Simulation summary

gaseous As(OMe), name: methoxoarsenic
functional: B2GP-PLYP-D3(BJ)//ωB97X-D3(BJ)
remark: the singlet is spin-contaminated, so the true gap is probably about twice this
singlet–triplet electronic energy gap (ES − ET): 0.30 eV

isolated Nb⁰–Hg⁰ atom pair, lowest-energy spin-unrestricted solution found
functional: scalar-relativistic Hartree-Fock
remark: unlike r2SCAN's
excess of α over β electrons at an interatomic distance of 0.4 Å: 5
excess of α over β electrons at an interatomic distance of 0.7 Å: 5
excess of α over β electrons at an interatomic distance of 0.8 Å: 5

amorphous InGaZnO₄ generated with a cooling rate of 270 K/ps, O atom (bonded to 2 Ga and 1 Zn; 3.45 Å from the defect) at an O vacancy holding one H (charge +1; as H on metal; the missing O was bonded to 2 In, 1 Ga and 1 Zn; nearest metals Ga at 1.8 Å, In at 2.2 Å, In at 2.3 Å, Zn at 2.4 Å and In at 3.6 Å)
functional: HSE06 on r2SCAN geometries
remark: such values missed their lab check; a learned potential made the glass
¹⁷O quadrupole coupling constant (C_Q): 5.42 MHz

hydroxylated MgO(111), with 13.1 bridging OH per nm², band of the O-H stretch of weakly hydrogen-bonded OH bonded to three Mg (one mode per cell) at the reacting site after the step O-H* + MoO2Cl2 → O-MoO2Cl* + HCl, supercell cross-section 0.9 nm²
functional: PBEsol
remark: the product may have lower forms
d_avg of the bonds involved in the stretching mode: 0.974 Å

gas-phase reaction IrCp(CO)(py) → IrCp(py) + CO, py: pyridine
functional: ωB97M-V//PBE0-D3(BJ)
remark: not checked against measurements
BDE_298: 101.4 kJ mol⁻¹
Gibbs free energy change of the reaction at 298 K and 1 bar: 62 kJ mol⁻¹
Gibbs free energy change of the reaction at 500 K and 1 bar: 33 kJ mol⁻¹
Gibbs free energy change of the reaction at 700 K and 1 bar: 4 kJ mol⁻¹

bare TiN(100), (1-ethyl-1,4-cyclohexadiene)(ethylbenzene)ruthenium adsorbed on a full inhibitor layer of butanal (bound by butanal → C4H7O* + ½ H2; 5.6 per nm²), 1.78 nm² cell
functional: r2SCAN+rVV10
remark: its electronic state is in doubt
shortest H···H distance between the molecule and an inhibitor: 2.24 Å
Ru height of the precursor above the pristine layer's top heavy atom: 2.5 Å
net Bader charge of the adsorbed molecule: 0.00 e

fluorinated α-Al₂O₃(0001) with 15.3 F/nm², reaction AlBr3* → Al vacancy + AlBr3(g) at a top Al atom (originally bonded to 3 O and 3 F), 1.37 nm^2 surface supercell
functional: RPBE//r2SCAN+rVV10
remark: not checked against measurements
desorption energy of the etching product: -0.28 eV

CHNC(a) → CH(a) + CN(a) on the iridium (111) surface
functional: harmonic transition-state theory on rev-vdW-DF2
remark: this method missed its lab check on barriers
decadic logarithm of the forward rate coefficient in s⁻¹ at 200 °C: 5.3
decadic logarithm of the forward rate coefficient in s⁻¹ at 300 °C: 6.7
decadic logarithm of the forward rate coefficient in s⁻¹ at 400 °C: 7.6
300 °C reverse rate constant per site at unit coverages, log10(k/s⁻¹): 0.2

the gas-phase dissociative electron attachment e⁻ + AsOCl2 → AsCl2⁻ + O
functional: B2GP-PLYP-D3(BJ)//ωB97X-D3(BJ)
remark: not checked against measurements; a ground state's spin is unsure
reaction threshold energy from thermochemistry at 0 K: 1.42 eV

the reaction SiCl2OC(CH3)(CHC(CH3)(O))* → SiClOC(CH3)(CHC(CH3)(O))* + Cl* on Ru/Si-terminated CsCl-type RuSi(110)
functional: r2SCAN+rVV10//rev-vdW-DF2
remark: not checked against measurements
ΔEr (each adsorbed species calculated separately): 0.64 eV

the aqueous oxidation of the Ge-S bond of GeH2(OH)-SGeH3 (a cluster model of GeS2) by H2O2, 3 further explicit waters, etchant at 1 mol/L, multistep oxidation
functional: ωB97M-V/C-PCM//B3LYP-D4
remark: this method missed its lab check; the change with temperature is unreliable; leaves out a competing branch in which the oxidant splits; B3LYP-D4 and ωB97M-V disagree, so the saddle may be misplaced; probably too high, as this functional overestimates saddles with a long O-O bond
per-bond log10 TST rate (rate in s⁻¹) for 1 M etchant at T = 80 °C: -13.0

silanol-terminated SiO₂ (α-cristobalite, (101) face) with 4.9 single ≡Si–OH sites per nm², surface O atom (bonded to Si, and to Si of the adsorbate; 0.3 Å below the adsorbate-free surface's top heavy atom) beside the adsorbed product of the step O-Si(nPr)(OMe)2* + H → O-Si(OMe)2* + C3H8 (earlier: Si(nPr)(OMe)3 binds at O-H and loses OMe as MeOH), surface concentration Γ = 0.61 nm⁻²
functional: HSE06 ΔSCF on r2SCAN+rVV10 geometries
remark: its lab check passed, but had no case like this; the product may have lower forms
O 1s binding energy (referenced to the vacuum level of the adsorbate-free surface, calibrated to one measured line): 538.11 eV
O 1s BE shift from the substrate signal: 0.16 eV

bare molybdenum(110), reaction [C2H5O]* + Hf(NMe2)4 → NMe2* + [C2H5O]Hf(NMe2)3 (Hf(NMe2)4 = tetrakis(dimethylamido)hafnium) at a full inhibitor layer of ethanol (bound by EtOH → C2H5O* + ½ H2; 5.9 per nm²), less one molecule per cell,, simulation cell cross-section 1.54 nm²
functional: r2SCAN+rVV10
remark: not checked against measurements; the reference layer relaxed to a lower form
final-state energy with products adsorbed, relative to reactants at infinite separation: -0.47 eV

bare ruthenium(0001), HfI4 adsorbed on a full inhibitor layer of butanethiol (bound by BuSH → C4H9S* + ½ H2; 5.7 per nm²), lateral cell area 1.57 nm², under 10 Pa of gas
functional: transition-state theory on r2SCAN+rVV10
remark: not checked against measurements; with estimated vibrations
lg θeq for molecular adsorption at 250 °C, with no reactions considered: -10.5

isolated Te⁰–Au⁰ atom pair, energies in the center-of-mass system, classical scattering by the repulsive branch of the lowest state identified
functional: scalar-relativistic ωB97M-V
remark: not checked against measurements
cross section for momentum transfer at an energy of 100 eV: 5.78 Å²
cross section for momentum transfer at an energy of 300 eV: 3.87 Å²
cross section for momentum transfer at an energy of 1000 eV: 2.25 Å²
cross section for momentum transfer at an energy of 3000 eV: 1.26 Å²

non-crystalline Si₂N₂O, reaction Si-O + HBr → Si-Br + H-O of one molecule with one Si-O bond, one representative site, d(Si–O) = 1.63 Å, ∠Si–O–Si = 135°, attacked Si bound to 2 O + 2 N, leaving O to 2 Si
functional: rev-vdW-DF2 on r2SCAN+rVV10 geometries
remark: not checked against measurements; a learned potential made the glass
initial-state energy (molecule next to the bond) referenced to the free gas and the bare glass: 3.27 eV

baddeleyite-type HfO₂, V_O, charge -1, spin 1/2, on the O site with 4 Hf at a mean 2.20 Å, about C1 symmetry, nucleus: Hf with 6 O at 2.08 to 2.26 Å, with the most spin
functional: DD-PBE0 on HSE06 geometries
local spin population from Voronoi analysis: 0.245 electrons

AlN, C_N–V_N pair, energetically preferred configuration in each charge state
functional: HSE06
remark: not checked against measurements
defect relaxation volume for q = 0: 2.7 Å^3
dE_f/dε for biaxial strain in the (001) plane, tension positive, q = 0: -86 meV/%
strain sensitivity of the defect formation energy under [100] uniaxial tensile stress, signed minimum over orientations (q = 0): -35 meV/%
strain sensitivity of the defect formation energy under [100] uniaxial tensile stress, signed maximum over orientations (q = 0): -22 meV/%

H⁺-consuming complexation of aqueous [Sn(OH)₄(H₂O)₂] by NO₃⁻ yielding [Sn(NO₃)(OH)₃(H₂O)₂] and H₂O, ligand, in any protonation state: nitrate
functional: r2SCAN-D4/SMD//B3LYP-D4 with no outer waters and a literature proton hydration energy
remark: not checked against measurements, and ωB97M-V/SMD's mean absolute error on binding constants is 8.1 log units
log K at 25 °C: 1.7

(111) surface of silicon with every outermost atom terminated by a single hydrogen atom, etch step (*Si)GeH(OH)2 + HCl(g) → *SiH + GeHCl(OH)2(g) (HCl breaking the last Ge-Si back bond), supercell cross-section 1.15 nm²
functional: transition-state theory on rev-vdW-DF2//r2SCAN+rVV10
remark: r2SCAN+rVV10 missed its lab check on barriers
log₁₀[r(1 Torr, 25 °C)/s⁻¹] for reaction from the gas phase (r per free site): -16.3
log₁₀[r(1 Torr, 250 °C)/s⁻¹] for reaction from the gas phase (r per free site): -8.4
log₁₀[r(1 Torr, 600 °C)/s⁻¹] for reaction from the gas phase (r per free site): -4.1
log10 of the forward rate constant (s⁻¹) at 25 °C, starting from the adsorbed reactant: -12.2
log10 of the forward rate constant (s⁻¹) at 250 °C, starting from the adsorbed reactant: -1.7
log10 of the forward rate constant (s⁻¹) at 600 °C, starting from the adsorbed reactant: 3.8

SiH₃Cl adsorbate on a clean RuAl(110) substrate, coverage 1.00 per nm², reacted: split into SiH (on Ru), 2 × H (on Ru) and Cl (on Al and Ru), 2 Si-H and 1 Si-Cl bonds opened
functional: rev-vdW-DF2
remark: the same calculation in r2SCAN+rVV10 missed its lab check; other products may be lower
reactive chemisorption energy, gas-phase reference (negative = exothermic): -3.75 eV

amorphous multicomponent oxide with In, Ga and Zn cations in a mole ratio of 4:2:3, O atom (bonded to 2 In and 2 Zn; 2.95 Å from the defect) at interstitial H (charge -1; as a hydroxyl; nearest metals Ga at 2.2 Å, Zn at 2.2 Å, Ga at 2.5 Å, Zn at 2.6 Å and In at 3.1 Å)
functional: r2SCAN
remark: not checked against measurements; a learned potential made the glass; metals trap two of the electrons, and in HSE06 such forms are almost never as stable as charge +1; includes a lasting rearrangement of the glass; without the cell's charged background, about 0.2 eV higher per unit of positive charge; with the core hole its sign may differ
ΔEB(O 1s, initial state) with respect to the pristine-film O average: -0.13 eV
ΔEB(O 1s, initial state) with respect to the same site in the defect-free cell: -0.28 eV

SnCl₂(NH₂) + Cl⁺ + 2e⁻ channel in the electron ionization of gas-phase SnCl₃(NH₂)
functional: ωB97M-V//ωB97X-D3(BJ)
remark: not checked against measurements
reaction threshold energy from thermochemistry at 0 K: 16.60 eV

monoclinic ZrO₂ (P2₁/c), Al_Zr–Hᵢ pair, charge -2, C1 symmetry, local vibrational mode: the 3rd highest of 3
functional: r2SCAN
KE(defect H)/KE(mode): 0.79
mode kinetic energy fraction on O at 2.33 Å from the defect's H: 0.09
mode kinetic energy fraction on O at 1.88 Å from the defect's Al: 0.03

β-Si₃N₄(0001) with surface densities of 6.0 nm⁻² for NH₂ and 6.0 nm⁻² for NH, band of the N-H stretch of weakly hydrogen-bonded NH bonded to two Si (one mode per cell) at the reacting site before the step N-MoF5* + NH3 → N-MoF4(NH2)* + HF (earlier: MoF6 binds at N-H and loses F as HF; one surface proton had also moved), supercell cross-section 1.5 nm²
functional: rev-vdW-DF2
remark: not checked against measurements
out-of-plane IR intensity per cell: 14 km/mol

MgZn2-type CaCd₂, r2SCAN-optimized geometry
functional: PBEsol
Sharvin conductance per unit area through the (0001) plane: 0.419 ×10¹⁵ S/m²
Sharvin conductance per unit area through the (101̄0) plane: 0.411 ×10¹⁵ S/m²
Sharvin conductance per unit area through the (112̄0) plane: 0.433 ×10¹⁵ S/m²
Sharvin conductance per unit area through the (101̄1) plane: 0.441 ×10¹⁵ S/m²

wurtzite-type ZnO with lithium substituted on 8.33% and aluminum on 8.33% of the cation sites, fully relaxed, single Zn₄₀Li₄Al₄O₄₈ SQS
functional: r2SCAN
remark: not checked against measurements
lattice parameter a: 3.216 Å
cell parameter c: 5.161 Å

reaction VBr₂⁺(g) → VBr⁺(g) + Br(g)
functional: ωB97M-V//ωB97X-D3(BJ)
remark: not checked against measurements
dissociation energy at 0 K: 2.34 eV

V_O near the a-Al₂O₃/a-InGaZn₄O₇ interface, a-Al₂O₃ side, 4.1 Å from interface 1, site with 3 Al nearest neighbors
functional: HISS
remark: one site in one model; one charge is only metastable; the defect moves or rebonds away from this site; not converged with the cell's size; a lower structure may be missing; the same calculation in HSE06 missed its lab check
E(+2/+1) − EV, with EV of amorphous InGaZn₄O₇: 5.37 eV
E(+2/0) − EV, with EV of amorphous InGaZn₄O₇: 4.45 eV

amorphous indium gallium oxide with an atomic In:Ga ratio of 2:1, In atom (bonded to 6 O at 2.14 to 2.55 Å), no defects, quench #1
functional: HSE06 on r2SCAN geometries
remark: such values missed their lab check, which had only other elements; a learned potential made the glass
¹¹⁵In NMR quadrupolar coupling parameter C_Q: -163 MHz

gaseous WCl2
functional: r2SCAN-D4//PBE0-D3(BJ)
remark: a ground state's spin is unsure
triplet energy relative to the quintet: 54.6 kJ mol⁻¹
energy of the broken-symmetry singlet relative to the quintet: 48.7 kJ/mol

amorphous multicomponent oxide with In, Ga and Zn cations in a mole ratio of 1:3:6, Zn atom (bonded to 5 O; 3.74 Å from the defect) at an O vacancy holding two H (charge +2; as one H on metal and a hydroxyl; the missing O was bonded to 1 In, 1 Ga and 2 Zn; nearest metals Ga at 1.9 Å, Zn at 2.0 Å, Zn at 2.2 Å, In at 3.1 Å and Ga at 3.5 Å)
functional: LAK on r2SCAN geometries
remark: such values missed their lab check; a learned potential made the glass
⁶⁷Zn quadrupolar coupling constant C_Q: 19.4 MHz